Ag interstitial in a-Si3N4 (charge q = +2, EF − E_VBM = Eg/2, mean of the per-cell minimum-energy sites) was studied in r²SCAN (remark: not checked against measurements; a learned potential made the glass; charge or spin leaves the guest in some cells; the guest binds to a flaw of the glass in some cells), where its formation energy in the Ag-rich limit (bulk Ag reference) equals 3.68 eV and its solution energy relative to a free Ag atom equals 0.81 eV.
Within DD-PBE0, interstitial H in amorphous In-Hf-O with an In/Hf atomic ratio of 5/1 (sample mean) (remark: a learned potential made the glass; not checked against measurements; some of its traps are shallow in r2SCAN, and may ionise in a larger cell) is found to have a CTL (+1/-1) depth from the CBM, most stable site at each charge of -0.33 eV.
Within DD-PBE0 on HSE06 geometries, the (C_O–C_O) defect complex in baddeleyite (ZrO2) (charge -1, spin 1/2, on the O site with 4 Zr at a mean 2.21 Å and the O site with 3 Zr at a mean 2.09 Å, about C1 symmetry, nucleus: Zr with 5 O at 2.04 to 2.51 Å and 2 C at 2.14 to 2.18 Å, 2.18 Å from the atom with the most spin) (remark: not checked against measurements; this charge is never the stable one) is found to have an e²qQ/h (⁹¹Zr) of -60.6 MHz.
An O atom (bonded to 2 In and 2 Zn; 3.75 Å from the defect) at an O vacancy with one H 4.4 Å away (charge -1; as H on metal; the missing O was bonded to 3 In; the metals nearest to the vacant site are In at 1.5 Å, In at 2.2 Å, Ga at 2.5 Å, In at 2.7 Å and In at 3.5 Å) in amorphous oxide with a metal composition of In:Ga:Zn = 3:1:2 was studied in LAK on r²SCAN geometries (remark: such values missed their lab check; a learned potential made the glass; it may ionize in a larger cell; metals trap two of the electrons, and in HSE06 such forms are almost never as stable as charge +1; includes a lasting rearrangement of the glass), where its ¹⁷O quadrupolar coupling constant C_Q equals -1.08 MHz.
The (Ta_Hf–N_O) defect complex in monoclinic HfO2 (O site with 3 Hf ligands, mean bond length 2.08 Å, net spin moment 1 μB when the charge is +3 and 0 μB when it is +2, metastable geometry at charge +3) was studied in DD-r²SCAN (remark: one charge is never the lowest (negative U); the pair isn't bound at some charges; such barriers missed their lab check, and real ones can be far lower), where its Marcus barrier for electron capture in charge state +3 equals 2.13 eV.
the reaction Rh(CH2CHCH2)(CO)2* → Rh(CH2CHCH2)(CO)* + CO* on Si-terminated MnP-type RhSi(011) (axes b < a < c) precovered with 12.6 H per nm² (A = 1.58 nm²) was studied in r²SCAN+rVV10//rev-vdW-DF2 (remark: the same calculation in rev-vdW-DF2 missed its lab check on clean surfaces' barriers; the surface itself rearranges; the layer rearranges into a higher form than its reference, and a lower one may exist; no saddle was found on the path), where its Ea,app along the proposed path (gas-phase reactant as reference) equals -0.53 eV.
A Si dangling bond (backed by one Ge, one O and one Si) with added Cl (charge 0; 0.2 Å into the Si0.5Ge0.5 from the Si0.5Ge0.5/SiO2 interface at the channel's upper face; nearest its centre are Cl at 1.0 Å, Si at 1.0 Å and O at 2.3 Å) in a stack of HfO2/SiO2/Si0.5Ge0.5(001) (channel strained to Si) was studied in PBEsol on HSE06 geometries (remark: atoms' shifts narrowly missed their lab check; one small model of the interface; the alloy is an ordered stand-in), where its change in initial-state O 1s binding energy caused by the defect at one atom 3.5 Å from its centre equals 0.00 eV, its change in initial-state Si 2p binding energy caused by the defect at one atom 3.6 Å from its centre equals -0.05 eV, its change in initial-state Si 2p binding energy caused by the defect at one atom 3.7 Å from its centre equals -0.01 eV, its change in initial-state O 1s binding energy caused by the defect at one atom 3.8 Å from its centre equals -0.04 eV, its change in initial-state O 1s binding energy caused by the defect at one atom 3.9 Å from its centre equals -0.04 eV and its defect-induced Si 2p XPS binding energy shift in the initial-state approximation for the one atom of the lower-valued of 2 types located 3.9 Å from the center of the defect equals -0.02 eV.
Within PBEsol on HSE06 geometries, Ti_Hf in hafnon (HfSiO4) (charge -1, spin 1/2, about D2d symmetry, nucleus: O with 1 Si at 1.62 Å and 2 Hf at 2.12 to 2.25 Å, 4.05 Å from the atom with the most spin, mean of 8 alike) (remark: the sign means little, as η is near 1) is found to have a nuclear quadrupole coupling constant of ¹⁷O of -2.58 MHz.